Calculated properties

[DFT-PBEsol] hexagonal close-packed Zn: lowest zone-center optical phonon frequency (negative if imaginary) = 77.32 cm⁻¹
[revPBE+D3] LaI3 (space group P63/m): lowest zone-center optical phonon frequency (negative if imaginary) = 54.57 cm⁻¹
[GFN1-xTB (tight binding)] In3AlGa2P6 (space group P31m): lowest zone-center optical phonon frequency (negative if imaginary) = 54.22 cm⁻¹
[SevenNet-l3i5 (machine-learned potential)] tetragonal SnFCl (space group P4/nmm), in the unit cell of PbFCl: lowest zone-center optical phonon frequency (negative if imaginary) = -120.4 cm⁻¹
[PET-OMat-S (machine-learned potential)] tetragonal ordered Mg0.5Hg0.5S (space group P4/mmm): lowest zone-center optical phonon frequency (negative if imaginary) = 64.99 cm⁻¹
[PET-MAD-S 1.6+D3(BJ) (machine-learned potential)] monoclinic As2Se3 (space group C2/m): lowest zone-center optical phonon frequency (negative if imaginary) = 45.18 cm⁻¹
[DFT-PBEsol] tetragonal TiNbBa2O6 (space group P4/mmm): lowest zone-center optical phonon frequency (negative if imaginary) = 97.99 cm⁻¹
[DFT-PBE] cubic MoBaO3, at a pressure of 4 GPa: lowest zone-center optical phonon frequency (negative if imaginary) = 143.6 cm⁻¹
[EAM (force field)] hexagonal PdCo3 (space group P-6m2): lowest zone-center optical phonon frequency (negative if imaginary) = 77.46 cm⁻¹
[PET-OMAD-S (machine-learned potential)] monoclinic BiTl2SbS4 (space group C2/m): lowest zone-center optical phonon frequency (negative if imaginary) = 37.80 cm⁻¹
[DFT-PBEsol] YAlO3 (space group R-3c) (remark: doubtful): lowest zone-center optical phonon frequency (negative if imaginary) = 12.42 cm⁻¹
[MEAM (force field)] 2H-SiC, (10-10)-plane biaxial strain: +1.2%: lowest zone-center optical phonon frequency (negative if imaginary) = 267.5 cm⁻¹
[SevenNet-l3i5 (machine-learned potential)] Sc2AlBi3 (space group P-6m2): lowest zone-center optical phonon frequency (negative if imaginary) = 39.24 cm⁻¹
[SevenNet-0 (machine-learned potential)] orthorhombic AlGaNSb (space group Pmm2) (remark: doubtful: it relaxed to a cell whose proportions differ from the given one's by over 8%): lowest zone-center optical phonon frequency (negative if imaginary) = 62.73 cm⁻¹
[DFT-PBE] tetragonal MnCaS2 (space group I41/amd): lowest zone-center optical phonon frequency (negative if imaginary) = 66.80 cm⁻¹
[SevenNet-l3i5 (machine-learned potential)] tetragonal ordered AlAs0.5Sb0.5 (space group P-4m2), +3% biaxial strain in (001), no Poisson relaxation: lowest zone-center optical phonon frequency (negative if imaginary) = 86.35 cm⁻¹
[PET-MAD-S 1.6 (machine-learned potential)] TaNbC2 (space group R-3m), -3% biaxial strain in the (0001) plane: lowest zone-center optical phonon frequency (negative if imaginary) = 105.9 cm⁻¹
[PET-OMat-S (machine-learned potential)] tetragonal Ru2ThGe2 (space group I4/mmm), +0.8% uniaxial strain parallel to [110]: lowest zone-center optical phonon frequency (negative if imaginary) = 79.88 cm⁻¹
[DFT-PBE] thortveitite-type Y2Si2O7, +0.5% uniaxial strain parallel to [010]: lowest zone-center optical phonon frequency (negative if imaginary) = 109.5 cm⁻¹
[DFT-PBE] antifluorite Li2Se (space group Fm-3m), (110)-plane biaxial strain: +1.5%: lowest zone-center optical phonon frequency (negative if imaginary) = 250.4 cm⁻¹, average electronic part of the relative permittivity = 4.334, static refractive index n(0) averaged over directions = 2.082
[DFT-PBEsol] tetragonal ordered InP0.5As0.5 (space group P-4m2), +4.5% uniaxial strain parallel to [001]: lowest zone-center optical phonon frequency (negative if imaginary) = 58.89 cm⁻¹
[DFT (LDA)] PbSrHf2O6 (space group Amm2): lowest zone-center optical phonon frequency (negative if imaginary) = -37.34 cm⁻¹
[DFT (r2SCAN)] MgSiP2 (space group P3m1), on the lattice of MgSiAs2: lowest zone-center optical phonon frequency (negative if imaginary) = 103.1 cm⁻¹
[DFT-PBE] hexagonal ordered Si0.5Sn0.5 (space group P63mc), +1% uniaxial strain parallel to [1-100]: lowest zone-center optical phonon frequency (negative if imaginary) = 49.82 cm⁻¹